Simulation summary

Q: What does r2SCAN+rVV10 give for a free-standing (001) film of 6 cation layers cut from polar orthorhombic (Pca21) ZrO2 (polar axis c, 1×2 cell, with 2 × (OH⁻ added on the positive face and H⁺ added on the negative face), doped with 1 Nb for Zr and 1 N for O per 53 Å² cell, dopants in the middle layers) (remark: not checked against measurements; sensitive to the arrangement of H; the k-mesh can miss a band edge)?
A: The ionisation energy (polarization's positive face) is 6.44 eV, the ionisation energy (polarization's negative face) is 5.54 eV, the electron affinity (polarization's positive face) is 2.96 eV, the electron affinity (polarization's negative face) is 2.06 eV and the calculated band gap (counting any surface states) is 3.48 eV.

Q: What does one-shot HSE06 on r2SCAN+rVV10 orbitals and geometries give for a substrate-free film of 8 cation planes cut parallel to (100) from a halite-type ZnO crystal (Fm-3m) (2×2 slab, coverage of 2 HF per 36 Å² on each face) (remark: this method missed its lab check; sensitive to the arrangement of H; the k-mesh can miss a band edge)?
A: The ionisation energy (from the bulk band edge, mean of both faces) is 5.31 eV.

Q: What does r2SCAN+rVV10 give for a vacuum-separated HfO2 (010) slab containing 6 cation planes and constructed from the antipolar orthorhombic structure (space group Pbca) (top and bottom surfaces each with 2 HF added per 50 Å², Miller indices of the 10.0 × 5.2 × 5.0 Å cell) (remark: not checked against measurements; sensitive to the arrangement of H; the k-mesh can miss a band edge)?
A: The ionisation energy (mean of both faces) is 7.70 eV, the electron affinity (mean of both faces) is 2.91 eV and the calculated band gap (counting any surface states) is 4.79 eV.

Task: estimate the one-shot HSE06 on r2SCAN+rVV10 orbitals and geometries result for an isolated slab with 6 metal-atom layers built from bulk ferroelectric Pca21 Hf0.5Zr0.5O2 in the (001) orientation (polar axis: c, cation order: alternating Hf/Zr planes, NH3 uptake per face: 2 per 26 Å² cell, face labels: by as-cut polarization) (remark: not checked against measurements; the film left that phase as it relaxed, and what it became depends on the search; sensitive to the arrangement of H; the k-mesh can miss a band edge).
Answer: ionisation energy (polarization's positive face) 5.09 eV and ionisation energy (polarization's negative face) 5.10 eV

Q: What does one-shot HSE06 on r2SCAN+rVV10 orbitals and geometries give for free-standing Al2O3(001) (θ parent phase, C2/m, thickness of 5 cation layers) (indices in the a, b, c = 11.8, 2.9, 5.6 Å setting, adsorbate-free) (remark: this method missed its lab check; the k-mesh can miss a band edge)?
A: The ionisation energy (from the bulk band edge, face with the higher vacuum level) is 10.97 eV.

Q: What does r2SCAN+rVV10 give for a free-standing (001) film of 6 cation layers cut from monoclinic (P21/c) Hf0.5Zr0.5O2 (Hf and Zr in alternate planes, 2×1 cell, bare, doped with 1 La for Hf and 1 interstitial H per 53 Å² cell, dopants in the second cation layer at the face with the lower vacuum level before doping) (remark: not checked against measurements; includes a move of the H to the surface; the k-mesh can miss a band edge)?
A: The ionisation energy (face with the higher vacuum level before doping) is 8.06 eV, the ionisation energy (face with the lower vacuum level before doping) is 7.29 eV, the electron affinity (face with the higher vacuum level before doping) is 3.74 eV, the electron affinity (face with the lower vacuum level before doping) is 2.96 eV and the calculated band gap (counting any surface states) is 4.33 eV.

Task: estimate the r2SCAN+rVV10 result for an isolated slab with 6 metal-atom layers built from bulk ferroelectric Pca21 ZrO2 in the (001) orientation (polar axis along c, 1×2 cell of 53 Å² with 1 Ca on Zr sites in the middle layers, 1 O vacancy, and 2 each of OH⁻ added on the positive face and H⁺ on the negative face) (remark: not checked against measurements; sensitive to the arrangement of H; the k-mesh can miss a band edge).
Answer: ionisation energy (polarization's positive face) 6.58 eV, ionisation energy (polarization's negative face) 6.94 eV, electron affinity (polarization's positive face) 2.61 eV, electron affinity (polarization's negative face) 2.97 eV and calculated band gap (counting any surface states) 3.97 eV

Q: What does r2SCAN+rVV10 give for a free-standing (100) film of 8 cation layers cut from anatase (I41/amd) TiO2 (2×1 cell, with 2 × (O replaced by 2 Cl) on each face per 72 Å² cell) (remark: the same calculation in HSE06 missed its lab check; the k-mesh can miss a band edge)?
A: The ionisation energy (from the bulk band edge, mean of both faces) is 8.80 eV.

Q: What does r2SCAN+rVV10 give for an unsupported 6-cation-layer Hf0.5Zr0.5O2 (101) slab cleaved from the tetragonal P42/nmc phase (indexed on a 3.6 × 3.6 × 5.2 Å cell, Hf and Zr in alternate planes, with 2 H2O taken up on each face, doped with 1 Ge for Hf per 45 Å² cell, dopants in the second cation layer at the face with the higher vacuum level before doping) (remark: not checked against measurements; sensitive to the arrangement of H; the k-mesh can miss a band edge)?
A: The ionisation energy (face with the higher vacuum level before doping) is 7.08 eV, the ionisation energy (face with the lower vacuum level before doping) is 6.83 eV, the electron affinity (face with the higher vacuum level before doping) is 2.43 eV, the electron affinity (face with the lower vacuum level before doping) is 2.18 eV and the calculated band gap (counting any surface states) is 4.65 eV.

Q: What does one-shot HSE06 on r2SCAN+rVV10 orbitals and geometries give for a (0001) slab in vacuum with 7 cation layers cleaved from bulk wurtzite GaN (space group P6_3mc) (2×2 cell of 35 Å², terminated by 3 OH⁻ (positive face) and 3 H⁺ (negative face), with 1 Ga replaced by Sc in the middle layers) (remark: not checked against measurements; sensitive to the arrangement of H; the k-mesh can miss a band edge)?
A: The ionisation energy (polarization's positive face) is 5.71 eV, the ionisation energy (polarization's negative face) is 4.77 eV, the electron affinity (polarization's positive face) is 2.60 eV, the electron affinity (polarization's negative face) is 1.66 eV and the calculated band gap (counting any surface states) is 3.11 eV.

Task: estimate the r2SCAN+rVV10 result for an isolated slab with 6 metal-atom layers built from bulk ferroelectric Pca21 HfO2 in the (001) orientation (polar axis c, 1×2 cell, with 2 × (OH⁻ added on the positive face and H⁺ added on the negative face), doped with 1 Y for Hf and 1 interstitial H per 52 Å² cell, dopants in the middle layers) (remark: not checked against measurements; sensitive to the arrangement of H; the k-mesh can miss a band edge).
Answer: ionisation energy (polarization's negative face) 7.35 eV, electron affinity (polarization's negative face) 2.80 eV and calculated band gap (counting any surface states) 4.55 eV

Q: What does one-shot HSE06 on r2SCAN+rVV10 orbitals and geometries give for an unsupported 6-cation-layer HfO2 (101) slab cleaved from the tetragonal P42/nmc phase (indexed on a 3.6 × 3.6 × 5.2 Å cell, with 2 H2O taken up on each face, doped with 1 Al for Hf and 1 interstitial H per 45 Å² cell, dopants in the outermost cation layer at the face with the lower vacuum level before doping) (remark: not checked against measurements; the doped film is only metastable; sensitive to the arrangement of H; the k-mesh can miss a band edge)?
A: The ionisation energy (face with the higher vacuum level before doping) is 7.65 eV, the ionisation energy (face with the lower vacuum level before doping) is 7.31 eV, the electron affinity (face with the higher vacuum level before doping) is 1.49 eV, the electron affinity (face with the lower vacuum level before doping) is 1.14 eV and the calculated band gap (counting any surface states) is 6.17 eV.

Q: What does r2SCAN+rVV10 give for an isolated slab with 6 metal-atom layers built from bulk ferroelectric Pca21 Hf0.5Zr0.5O2 in the (100) orientation (c-axis polar, Hf and Zr planes alternating, (1×2) cell, no adsorbates, 1 Ba substituted for Hf and 1 O vacancy in each 51 Å² cell, dopants in the cation layer just below the surface at the face of lower vacuum level before doping) (remark: not checked against measurements; includes a lasting rearrangement of the host; the k-mesh can miss a band edge)?
A: The ionisation energy (face with the higher vacuum level before doping) is 7.58 eV, the ionisation energy (face with the lower vacuum level before doping) is 7.07 eV, the electron affinity (face with the higher vacuum level before doping) is 3.55 eV, the electron affinity (face with the lower vacuum level before doping) is 3.04 eV and the calculated band gap (counting any surface states) is 4.03 eV.

Q: What does one-shot HSE06 on r2SCAN+rVV10 orbitals and geometries give for an unsupported (001) nanosheet of 6 cation layers taken from the Pbcn polymorph of GeO2 (isostructural with α-PbO2) (2 H2O adsorbed per side per 46 Å², (2×1) surface unit cell, indices of the 4.3 × 5.3 × 4.8 Å bulk cell) (remark: not checked against measurements; sensitive to the arrangement of H; the k-mesh can miss a band edge)?
A: The ionisation energy (mean of both faces) is 8.28 eV, the electron affinity (mean of both faces) is 4.47 eV and the calculated band gap (counting any surface states) is 3.81 eV.

Task: estimate the r2SCAN+rVV10 result for a freestanding (-111)-oriented monoclinic ZrO2 (P21/c) thin film with a thickness of 5 cation layers (6 H2O(ads) per side per cell, cell area 44 Å²) (remark: the same calculation in HSE06 missed its lab check; some molecules are loosely bound and turn easily; sensitive to the arrangement of H; the k-mesh can miss a band edge).
Answer: ionisation energy (from the bulk band edge, mean of both faces) 5.63 eV

Task: estimate the r2SCAN+rVV10 result for a free-standing 6-cation-layer (0001) slab of hexagonal P-3m1 La2O3 (indexed on a 3.9 × 3.9 × 6.1 Å cell, 2×2 cell, bare, doped with 1 Si for La and 1 N for O per 53 Å² cell, dopants in the middle layers) (remark: not checked against measurements; the k-mesh can miss a band edge).
Answer: ionisation energy (face with the higher vacuum level) 5.25 eV, ionisation energy (face with the lower vacuum level) 4.95 eV, electron affinity (face with the higher vacuum level) 1.48 eV, electron affinity (face with the lower vacuum level) 1.17 eV and calculated band gap (counting any surface states) 3.77 eV

Q: What does r2SCAN+rVV10 give for an isolated slab with 6 metal-atom layers built from bulk ferroelectric Pca21 Hf0.5Zr0.5O2 in the (100) orientation (polar c axis, alternate Hf and Zr layers, 1 × 2 in-plane cell, bare surfaces, 2 Dy-for-Hf substitution and 1 O vacancy per 51 Å² cell, dopants in the outermost cation plane at the face that had the lower vacuum level before doping) (remark: not checked against measurements; the doped film is only metastable; the k-mesh can miss a band edge; 4f levels left out)?
A: The ionisation energy (face with the higher vacuum level before doping) is 7.59 eV, the ionisation energy (face with the lower vacuum level before doping) is 6.43 eV, the electron affinity (face with the higher vacuum level before doping) is 3.49 eV, the electron affinity (face with the lower vacuum level before doping) is 2.34 eV and the calculated band gap (counting any surface states) is 4.09 eV.

Q: What does one-shot HSE06 on r2SCAN+rVV10 orbitals and geometries give for a freestanding (001)-oriented monoclinic ZrO2 (P21/c) thin film with a thickness of 6 cation layers (bare 2×1 supercell of 54 Å² with 1 Y substituting for Zr and 1 interstitial H, dopants in the surface cation layer) (remark: not checked against measurements; the k-mesh can miss a band edge)?
A: The ionisation energy (face near the dopants) is 7.63 eV, the ionisation energy (far face) is 8.86 eV, the electron affinity (face near the dopants) is 2.15 eV, the electron affinity (far face) is 3.38 eV and the calculated band gap (counting any surface states) is 5.48 eV.

Q: What does one-shot HSE06 on r2SCAN+rVV10 orbitals and geometries give for a free-standing TiO2(110) thin film (rutile, P42/mnm, 6 cation layers) (2×1 cell with bare faces: 1 Be substituted for Ti, 1 V_O, 38 Å² cell, dopant layer = 2nd cation layer from the surface) (remark: not checked against measurements; the k-mesh can miss a band edge)?
A: The ionisation energy (face near the dopants) is 8.41 eV and the ionisation energy (far face) is 8.36 eV.

Q: What does one-shot HSE06 on r2SCAN+rVV10 orbitals and geometries give for a free-standing (-111) film of 6 cation layers cut from monoclinic (P21/c) ZrO2 (bare, doped with 1 Zn for Zr and 1 O vacancy per 44 Å² cell, dopants in the second cation layer) (remark: not checked against measurements; the k-mesh can miss a band edge)?
A: The ionisation energy (face near the dopants) is 7.56 eV, the ionisation energy (far face) is 7.59 eV, the electron affinity (face near the dopants) is 2.41 eV, the electron affinity (far face) is 2.43 eV and the calculated band gap (counting any surface states) is 5.16 eV.

Task: estimate the r2SCAN+rVV10 result for a free-standing (0001) film of 7 cation layers cut from wurtzite (P63mc) GaN (2×2 cell, with 3 × (OH⁻ added on the positive face and H⁺ added on the negative face), doped with 1 Y for Ga per 35 Å² cell, dopants in the outermost cation layer at the polarization's negative face) (remark: not checked against measurements; sensitive to the arrangement of H; the k-mesh can miss a band edge).
Answer: ionisation energy (polarization's positive face) 5.12 eV, ionisation energy (polarization's negative face) 4.50 eV, electron affinity (polarization's positive face) 2.93 eV, electron affinity (polarization's negative face) 2.31 eV and calculated band gap (counting any surface states) 2.19 eV

Q: What does one-shot HSE06 on r2SCAN+rVV10 orbitals and geometries give for a substrate-free film of 10 cation planes cut parallel to (110) from a halite-type AlN crystal (Fm-3m) (2×2 slab, coverage of 2 HF per 46 Å² on each face) (remark: not checked against measurements; sensitive to the arrangement of H; the k-mesh can miss a band edge)?
A: The ionisation energy (mean of both faces) is 5.62 eV, the electron affinity (mean of both faces) is 2.10 eV and the calculated band gap (counting any surface states) is 3.52 eV.

Q: What does r2SCAN+rVV10 give for a free-standing (111) film of 6 cation layers cut from polar orthorhombic (Pca21) HfO2 (polar axis c, with 1 × (OH⁻ added on the positive face and H⁺ added on the negative face), doped with 1 La for Hf and 1 interstitial H per 45 Å² cell, dopants in the middle layers) (remark: not checked against measurements; sensitive to the arrangement of H; the k-mesh can miss a band edge)?
A: The ionisation energy (polarization's positive face) is 6.51 eV, the ionisation energy (polarization's negative face) is 6.16 eV, the electron affinity (polarization's positive face) is 2.06 eV, the electron affinity (polarization's negative face) is 1.71 eV and the calculated band gap (counting any surface states) is 4.45 eV.

Task: estimate the HSE06 on r2SCAN+rVV10 geometries result for an unsupported (100) nanosheet of 3 cation layers taken from the Pbcn polymorph of SnO2 (isostructural with α-PbO2) (indices in the a, b, c = 4.7, 5.7, 5.2 Å setting, adsorbate-free) (remark: this method missed its lab check; the k-mesh can miss a band edge).
Answer: ionisation energy (from the bulk band edge, mean of both faces) 9.80 eV

Q: What does r2SCAN+rVV10 give for a freestanding (111)-oriented monoclinic ZrO2 (P21/c) thin film with a thickness of 6 cation layers (clean surfaces, 1 Sr substituting for Zr and 1 O vacancy per 49 Å² cell, dopants in the subsurface (second) cation layer) (remark: not checked against measurements; includes a lasting rearrangement of the host; the k-mesh can miss a band edge)?
A: The ionisation energy (face near the dopants) is 6.59 eV, the ionisation energy (far face) is 7.11 eV, the electron affinity (face near the dopants) is 2.53 eV, the electron affinity (far face) is 3.05 eV and the calculated band gap (counting any surface states) is 4.06 eV.

Q: What does one-shot HSE06 on r2SCAN+rVV10 orbitals and geometries give for a free-standing (111) film of 6 cation layers cut from polar orthorhombic (Pca21) Hf0.5Zr0.5O2 (polar axis c, Hf and Zr in alternate planes, with 1 × (OH⁻ added on the positive face and H⁺ added on the negative face), doped with 1 Ti for Hf per 45 Å² cell, dopants in the outermost cation layer at the polarization's positive face) (remark: not checked against measurements; sensitive to the arrangement of H; the k-mesh can miss a band edge)?
A: The ionisation energy (polarization's positive face) is 7.44 eV, the ionisation energy (polarization's negative face) is 6.71 eV, the electron affinity (polarization's positive face) is 2.28 eV, the electron affinity (polarization's negative face) is 1.55 eV and the calculated band gap (counting any surface states) is 5.16 eV.